First-principles data

Y3ScO6 in Ia-3, cubic was studied in DFT-r2SCAN, where its shear modulus equals 69.3 GPa, its modulus of elasticity equals 181 GPa, its ν equals 0.30, its density equals 4.79 g/cm^3, its bulk modulus under hydrostatic loading equals 153 GPa and its universal anisotropy index A^U equals 0.07.
HfTiZnC in R3m, rhombohedral was studied in DFT-r2SCAN, where its shear modulus equals 58.8 GPa, its modulus of elasticity equals 153 GPa, its ν equals 0.30, its density equals 8.51 g/cm^3, its bulk modulus under hydrostatic loading equals 126 GPa and its universal anisotropy index A^U equals 5.3.
Within DFT-r2SCAN, Cu4Te5O12Cl4 in P4/n is found to have a shear modulus of 20.8 GPa, a modulus of elasticity of 54.7 GPa, a ν of 0.32, a density of 4.91 g/cm^3, a bulk modulus under hydrostatic loading of 45.9 GPa and a universal anisotropy index A^U of 0.83.
Within DFT-r2SCAN, Sc4Cu2ZnAl in R-3m, rhombohedral is found to have a shear modulus of 42.5 GPa, a modulus of elasticity of 110 GPa, a ν of 0.29, a density of 4.59 g/cm^3, a bulk modulus under hydrostatic loading of 87.9 GPa and a universal anisotropy index A^U of 1.4.
Within DFT-r2SCAN, TbPdGe2 in Immm, orthorhombic is found to have a shear modulus of 50.5 GPa, a modulus of elasticity of 131 GPa, a ν of 0.30, a density of 8.83 g/cm^3, a bulk modulus under hydrostatic loading of 110 GPa and a universal anisotropy index A^U of 0.37.
black phosphorus (P) was studied in r2SCAN+rVV10, where its shear modulus equals 22.5 GPa, its modulus of elasticity equals 55.5 GPa, its ν equals 0.23, its density equals 2.61 g/cm^3, its bulk modulus under hydrostatic loading equals 25.0 GPa and its universal anisotropy index A^U equals 12. In the lab, it shows a Young's modulus of 46 GPa (black phosphorus, suspended few-layer flakes 4-30 nm thick, in high vacuum, AFM nanoindentation), a density of 2.69 g/cm³ (black, orthorhombic, 295 K) and a bulk modulus of 30.4 GPa (black, 298 K, isothermal). In the lab, P (white, I-43m) shows a shear modulus of 1.77 GPa and a Poisson's ratio of 0.335.
LaCu2Zn in P63/mmc, hexagonal was studied in DFT-r2SCAN, where its shear modulus equals 29.5 GPa, its modulus of elasticity equals 78.5 GPa, its ν equals 0.33, its density equals 7.14 g/cm^3, its bulk modulus under hydrostatic loading equals 74.2 GPa and its universal anisotropy index A^U equals 0.37.
Sr2CaZn2Ge2 in R-3m was studied in r2SCAN+rVV10, where its shear modulus equals 24.6 GPa, its modulus of elasticity equals 60.9 GPa, its ν equals 0.24, its density equals 4.21 g/cm^3, its bulk modulus under hydrostatic loading equals 36.8 GPa and its universal anisotropy index A^U equals 2.4.
Within DFT-r2SCAN, LiSr2CoN2 in P42/mnm, tetragonal is found to have a shear modulus of 34.1 GPa, a modulus of elasticity of 88.0 GPa, a ν of 0.29, a density of 4.21 g/cm^3, a bulk modulus under hydrostatic loading of 69.8 GPa and a universal anisotropy index A^U of 0.43.
Within DFT-r2SCAN, CoPdSn4 in P4/mmm, tetragonal is found to have a shear modulus of 36.4 GPa, a modulus of elasticity of 96.0 GPa, a ν of 0.32, a density of 8.46 g/cm^3, a bulk modulus under hydrostatic loading of 88.2 GPa and a universal anisotropy index A^U of 0.04.
Within DFT-r2SCAN, Y4InAl3 in P4/mmm, tetragonal is found to have a shear modulus of 34.9 GPa, a modulus of elasticity of 88.8 GPa, a ν of 0.27, a density of 4.74 g/cm^3, a bulk modulus under hydrostatic loading of 65.0 GPa and a universal anisotropy index A^U of 3.5.
Within DFT-r2SCAN, Sc2PdPtGa4 in Amm2, orthorhombic is found to have a shear modulus of 57.1 GPa, a modulus of elasticity of 149 GPa, a ν of 0.30, a density of 8.28 g/cm^3, a bulk modulus under hydrostatic loading of 123 GPa and a universal anisotropy index A^U of 0.71.
Within r2SCAN+rVV10, C23H28N2O5 in C2, monoclinic is found to have a shear modulus of 4.6 GPa, a modulus of elasticity of 12.1 GPa, a ν of 0.31, a density of 1.33 g/cm^3, a bulk modulus under hydrostatic loading of 9.9 GPa and a universal anisotropy index A^U of 4.3.
Within DFT-r2SCAN, SrRh2SiAs in I4mm, tetragonal is found to have a shear modulus of 55.5 GPa, a modulus of elasticity of 135 GPa, a ν of 0.22, a density of 7.12 g/cm^3, a bulk modulus under hydrostatic loading of 70.7 GPa and a universal anisotropy index A^U of 1.5.
Within DFT-r2SCAN, Ti4Co2Pt3 in P-3m1, trigonal is found to have a shear modulus of 55.6 GPa, a modulus of elasticity of 151 GPa, a ν of 0.36, a density of 11.1 g/cm^3, a bulk modulus under hydrostatic loading of 182 GPa and a universal anisotropy index A^U of 2.2.
ZrCoGe2 in P4/nmm was studied in DFT-r2SCAN, where its shear modulus equals 84.2 GPa, its modulus of elasticity equals 204 GPa, its ν equals 0.21, its density equals 7.59 g/cm^3, its bulk modulus under hydrostatic loading equals 118 GPa and its universal anisotropy index A^U equals 0.42.
Au2Be in I4/mmm was studied in DFT-r2SCAN, where its shear modulus equals 30.1 GPa, its modulus of elasticity equals 84.6 GPa, its ν equals 0.41, its density equals 15.6 g/cm^3, its bulk modulus under hydrostatic loading equals 149 GPa and its universal anisotropy index A^U equals 0.60.
Y2CuS4 in P21/c, monoclinic was studied in DFT-r2SCAN, where its shear modulus equals 25.8 GPa, its modulus of elasticity equals 68.4 GPa, its ν equals 0.33, its density equals 4.43 g/cm^3, its bulk modulus under hydrostatic loading equals 59.4 GPa and its universal anisotropy index A^U equals 1.7.
Within DFT-r2SCAN, TlAcO3 in P21/m, monoclinic is found to have a shear modulus of 32.7 GPa, a modulus of elasticity of 87.4 GPa, a ν of 0.33, a density of 8.15 g/cm^3, a bulk modulus under hydrostatic loading of 87.1 GPa and a universal anisotropy index A^U of 0.54.
Within DFT-r2SCAN, SrCoIn4 in Pmma, orthorhombic is found to have a shear modulus of 33.7 GPa, a modulus of elasticity of 82.9 GPa, a ν of 0.23, a density of 7.13 g/cm^3, a bulk modulus under hydrostatic loading of 51.1 GPa and a universal anisotropy index A^U of 0.33.
Within DFT-r2SCAN, Ca2CuFeO3S in P4/nmm is found to have a shear modulus of 54.3 GPa, a modulus of elasticity of 140 GPa, a ν of 0.29, a density of 4.30 g/cm^3, a bulk modulus under hydrostatic loading of 108 GPa and a universal anisotropy index A^U of 0.13.
Zn2CrV3O8 in R-3, rhombohedral was studied in r2SCAN+U, where its shear modulus equals 71.8 GPa, its modulus of elasticity equals 191 GPa, its ν equals 0.33, its density equals 5.21 g/cm^3, its bulk modulus under hydrostatic loading equals 191 GPa and its universal anisotropy index A^U equals 0.20.
Ba2OS in Pmn21, orthorhombic was studied in r2SCAN+rVV10, where its shear modulus equals 24.0 GPa, its modulus of elasticity equals 62.6 GPa, its ν equals 0.30, its density equals 4.97 g/cm^3, its bulk modulus under hydrostatic loading equals 52.5 GPa and its universal anisotropy index A^U equals 0.25.
CoNb3Se8 in Pmm2, orthorhombic was studied in r2SCAN+rVV10, where its shear modulus equals 25.9 GPa, its modulus of elasticity equals 65.3 GPa, its ν equals 0.26, its density equals 6.29 g/cm^3, its bulk modulus under hydrostatic loading equals 37.8 GPa and its universal anisotropy index A^U equals 3.2.
Zr5Sn in Cmmm was studied in DFT-r2SCAN, where its shear modulus equals 40.6 GPa, its modulus of elasticity equals 107 GPa, its ν equals 0.32, its density equals 7.00 g/cm^3, its bulk modulus under hydrostatic loading equals 97.8 GPa and its universal anisotropy index A^U equals 1.7.
Zr2Ru6C in Fm-3m, cubic was studied in DFT-r2SCAN, where its shear modulus equals 121 GPa, its modulus of elasticity equals 314 GPa, its ν equals 0.30, its density equals 10.4 g/cm^3, its bulk modulus under hydrostatic loading equals 260 GPa and its universal anisotropy index A^U equals 0.40.
Zr4Sn in Imma, orthorhombic was studied in DFT-r2SCAN, where its shear modulus equals 39.6 GPa, its modulus of elasticity equals 105 GPa, its ν equals 0.33, its density equals 7.20 g/cm^3, its bulk modulus under hydrostatic loading equals 103 GPa and its universal anisotropy index A^U equals 1.1.
Within r2SCAN+rVV10, La4CoCl5 in C2/m, monoclinic is found to have a shear modulus of 17.5 GPa, a modulus of elasticity of 44.4 GPa, a ν of 0.27, a density of 5.11 g/cm^3, a bulk modulus under hydrostatic loading of 25.4 GPa and a universal anisotropy index A^U of 2.5.
ZnGa2SiAs4 in I-42m, tetragonal was studied in DFT-r2SCAN, where its shear modulus equals 48.1 GPa, its modulus of elasticity equals 119 GPa, its ν equals 0.23, its density equals 5.00 g/cm^3, its bulk modulus under hydrostatic loading equals 74.6 GPa and its universal anisotropy index A^U equals 0.45.
La6Te3SeS2 in C2/m, monoclinic was studied in r2SCAN+rVV10, where its shear modulus equals 33.9 GPa, its modulus of elasticity equals 87.5 GPa, its ν equals 0.29, its density equals 6.30 g/cm^3, its bulk modulus under hydrostatic loading equals 69.3 GPa and its universal anisotropy index A^U equals 2.7.
Ba4AsSe3 in Pm-3m was studied in r2SCAN+rVV10, where its shear modulus equals 20.5 GPa, its modulus of elasticity equals 52.4 GPa, its ν equals 0.28, its density equals 4.93 g/cm^3, its bulk modulus under hydrostatic loading equals 39.0 GPa and its universal anisotropy index A^U equals 1.2.
KCo2S2 in I4/mmm, tetragonal was studied in DFT-r2SCAN, where its shear modulus equals 30.4 GPa, its modulus of elasticity equals 76.5 GPa, its ν equals 0.26, its density equals 3.98 g/cm^3, its bulk modulus under hydrostatic loading equals 51.3 GPa and its universal anisotropy index A^U equals 0.49.